{"formula": "intermetallic BaNiCu₂", "sg": "R3m", "case": "+1% biaxial strain in the (0001) plane", "xc": "DFT-r2SCAN", "mean density of states in a window of roughly ±0.2 eV centred on EF [states/eV per atom]": 0.545, "⟨vF⟩ [10⁵ m/s]": 5.133, "strain energy [meV per atom]": 2.038, "average in-plane normal stress (+ tensile, − compressive) [GPa]": 1.766}
{"formula": "intermetallic MnFe₄Al₃", "sg": "P4/mmm", "case": "-1% uniaxial strain along [001]", "xc": "DFT-HSE06", "mean density of states in a window of roughly ±0.2 eV centred on EF [states/eV per atom]": 0.277, "spin polarization ratio near the Fermi energy [%]": -27.27, "largest on-site spin moment [μB]": 4.070, "strain energy [meV per atom]": 24.64, "applied uniaxial stress (σ > 0 for tension) [GPa]": 9.005}
{"formula": "LaTaO4", "sg": "Cmc21", "case": "+2.25% shear strain between [001] and [100]", "xc": "DFT-r2SCAN", "strain energy [meV per atom]": 2.264, "shear stress τ [GPa]": 2.347}
{"formula": "intermetallic Mn₂CoPd₉", "sg": "I4/mmm", "case": "I4/mmm order with 67% unlike pairs", "xc": "DFT-PBEsol", "ΔHf [eV per atom]": -0.11}
{"formula": "CsGeO₆Br", "sg": "P312", "xc": "DFT-r2SCAN", "c44 [GPa]": 13.76, "ν (Hill average)": 0.299, "aggregate compressional wave velocity VP [km/s]": 4.833, "speed of sound (shear waves, polycrystal) [km/s]": 2.587, "elastic Debye temperature θD [K]": 342.5}
{"formula": "BaTaSbO6", "sg": "P312", "xc": "WC", "calculated minimum direct band gap [eV]": 2.815}
{"formula": "intermetallic Y₂Ni₄In₃", "sg": "P3̄m1", "xc": "SevenNet-l3i5 (machine-learned potential)", "lowest Γ-point phonon frequency excluding acoustic modes (imaginary reported as negative) [cm^-1]": -39.45}
{"formula": "CdBe2S3", "sg": "Cc", "xc": "DFT-r2SCAN", "absorption edge at α = 10 μm⁻¹ [eV]": 4.234, "reflectivity at 589 nm [%]": 17.50, "index of refraction n for 589 nm light": 2.438, "extinction coefficient at 589 nm": 0.000, "index of refraction n for 193 nm light": 3.203, "extinction coefficient at 193 nm": 1.416}